Simulation summary

| Compound | Space group | Case | Method | Remark | Result | expt. |
|---|---|---|---|---|---|---|
| Mn<sub>3</sub>Sn intermetallic | P6<sub>3</sub>/mmc | (0001) facet, 6.4 Å film | r2SCAN+rVV10 | - | mean density of states in a window of roughly ±0.2 eV centred on E<sub>F</sub> 0.897 states/eV per atom; spin polarization near the Fermi level -41.83 %; highest spin magnetic moment among all atomic sites 3.405 μB | - |
| PtNiAl<sub>2</sub> intermetallic | P2<sub>1</sub> | (100) facet, 9.5 Å film | GGA-PBE | - | mean density of states in a window of roughly ±0.2 eV centred on E<sub>F</sub> 0.383 states/eV per atom | - |
| TiAu2 | I4/mmm | (001) surface, 8.5 Å film | GGA-PBE | - | mean density of states in a window of roughly ±0.2 eV centred on E<sub>F</sub> 1.145 states/eV per atom; spin polarization near the Fermi level 21.32 %; highest spin magnetic moment among all atomic sites 0.546 μB | - |
| Sn<sub>2</sub>AsI | R-3m | - | RPBE | - | mean density of states in a window of roughly ±0.2 eV centred on E<sub>F</sub> 0.108 states/eV per atom | - |
| TiPt3 | - | (111) film, about 9 Å thick, with In for the outermost Pt | GGA-PBE | doubtful | mean density of states in a window of roughly ±0.2 eV centred on E<sub>F</sub> 0.458 states/eV per atom | - |
| TiNbO4 | Imm2 | (100) surface, 5.9 Å film | GGA-PBEsol | doubtful: the average over energy may be far from the value at the Fermi level itself, and can even change the other way | mean density of states in a window of roughly ±0.2 eV centred on E<sub>F</sub> 0.573 states/eV per atom | - |
| Hf4CN | Cmmm | (010) surface, 3.8 Å film | LDA | - | mean density of states in a window of roughly ±0.2 eV centred on E<sub>F</sub> 0.940 states/eV per atom | - |
| rock-salt LaTe (001) | - | 16.2 Å film | GGA-PBE | - | mean density of states in a window of roughly ±0.2 eV centred on E<sub>F</sub> 0.661 states/eV per atom | - |
| Ni2Cu3Al5 | Cm | (010) surface, 4.0 Å film | PW91 | - | mean density of states in a window of roughly ±0.2 eV centred on E<sub>F</sub> 0.489 states/eV per atom | - |
| AgAl<sub>6</sub> intermetallic | C2/m | (100) facet, 8.7 Å film | GGA-PBEsol | - | mean density of states in a window of roughly ±0.2 eV centred on E<sub>F</sub> 0.394 states/eV per atom | - |
| nickel silicide NiSi | - | thin (001)-oriented layer, about 14 Å thick, with Pt for the outermost Ni | r²SCAN | - | mean density of states in a window of roughly ±0.2 eV centred on E<sub>F</sub> 0.305 states/eV per atom | - |
| Ba2CuO3 | Immm | - | PBEsol+U | - | mean density of states in a window of roughly ±0.2 eV centred on E<sub>F</sub> 0.119 states/eV per atom | - |
| Hg<sub>2</sub>PBr | R3m | - | LDA | - | mean density of states in a window of roughly ±0.2 eV centred on E<sub>F</sub> 0.115 states/eV per atom | - |
| Nb (110) | - | 11.7 Å film | GGA-PBEsol | - | mean density of states in a window of roughly ±0.2 eV centred on E<sub>F</sub> 1.416 states/eV per atom | - |
| hcp Cu (0001) | - | 12.6 Å film | r²SCAN | - | mean density of states in a window of roughly ±0.2 eV centred on E<sub>F</sub> 0.334 states/eV per atom | - |
| WMo intermetallic | Imma | (010) facet, 4.4 Å film | GGA-PBE | - | mean density of states in a window of roughly ±0.2 eV centred on E<sub>F</sub> 1.047 states/eV per atom | - |
| ReSSe | P-3m1 | two-dimensional crystal, 2 layers | PBE+D3(BJ) | - | mean density of states in a window of roughly ±0.2 eV centred on E<sub>F</sub> 0.620 states/eV per atom | - |
| Fe5CoNi2 | Cmm2 | (010) surface, 3.8 Å film | vdW-DF-cx | - | mean density of states in a window of roughly ±0.2 eV centred on E<sub>F</sub> 1.169 states/eV per atom; highest spin magnetic moment among all atomic sites 2.891 μB | - |
| manganese antimonide Mn<sub>2</sub>Sb | P4/nmm | - | RPBE | not the ground state | mean density of states in a window of roughly ±0.2 eV centred on E<sub>F</sub> 0.836 states/eV per atom; spin polarization near the Fermi level -28.88 %; highest spin magnetic moment among all atomic sites 3.055 μB | ordered moment 2.13 μB (Cu2Sb type, for Mn, site M(I)) |
| Ti (10-10) | P6/mmm | 10.6 Å film | GGA-PBE | - | mean density of states in a window of roughly ±0.2 eV centred on E<sub>F</sub> 1.320 states/eV per atom | - |
| W<sub>2</sub>CoNi intermetallic | Pmmm | (110) facet, 8.7 Å film | GGA-PBE | - | mean density of states in a window of roughly ±0.2 eV centred on E<sub>F</sub> 1.072 states/eV per atom | - |
| Pt<sub>2</sub>Rh intermetallic | - | thin (0001)-oriented layer, about 14 Å thick ({111} on the underlying cubic axes) | GGA-PBEsol | - | mean density of states in a window of roughly ±0.2 eV centred on E<sub>F</sub> 2.039 states/eV per atom | - |
| titanium niobium silicide TiNbSi<sub>4</sub> | Amm2 | (010) facet, 7.0 Å film | GGA-PBEsol | - | mean density of states in a window of roughly ±0.2 eV centred on E<sub>F</sub> 0.512 states/eV per atom | - |
| hcp Hf | P63/mmc | (11-20) surface, 6.4 Å film | GGA-PBE | doubtful | mean density of states in a window of roughly ±0.2 eV centred on E<sub>F</sub> 0.940 states/eV per atom | - |
| niobium molybdenum arsenide NbMoAs<sub>2</sub> | P-6m2 | - | GGA-PBEsol | - | mean density of states in a window of roughly ±0.2 eV centred on E<sub>F</sub> 0.705 states/eV per atom | - |
| Zr3MoN4 | P-6m2 | (11-20) surface, 4.7 Å film | GGA-PBE | - | mean density of states in a window of roughly ±0.2 eV centred on E<sub>F</sub> 0.674 states/eV per atom | - |
| PtPdSi2 | P21/m | - | GGA-PBEsol | - | mean density of states in a window of roughly ±0.2 eV centred on E<sub>F</sub> 0.250 states/eV per atom | - |
| Na<sub>2</sub>Zn intermetallic | I4/mcm | (101) facet, 4.5 Å film | GGA-PBE | - | mean density of states in a window of roughly ±0.2 eV centred on E<sub>F</sub> 0.454 states/eV per atom | - |
| Ga<sub>2</sub>Cu intermetallic | - | thin (110)-oriented layer, about 10 Å thick | LDA | - | mean density of states in a window of roughly ±0.2 eV centred on E<sub>F</sub> 0.347 states/eV per atom | - |
| Pt<sub>2</sub>GeSi (010) | P2<sub>1</sub>/m | 3.7 Å film | GGA-PBE | - | mean density of states in a window of roughly ±0.2 eV centred on E<sub>F</sub> 0.608 states/eV per atom | - |
| CdSiAs<sub>2</sub> | R3m | - | GGA-PBE | - | mean density of states in a window of roughly ±0.2 eV centred on E<sub>F</sub> 0.297 states/eV per atom; average electron speed at the Fermi level 3.675 10⁵ m/s | - |
| V2C | P-3m1 | (10-10) surface, 12.4 Å film | GGA-PBE | - | mean density of states in a window of roughly ±0.2 eV centred on E<sub>F</sub> 0.750 states/eV per atom | - |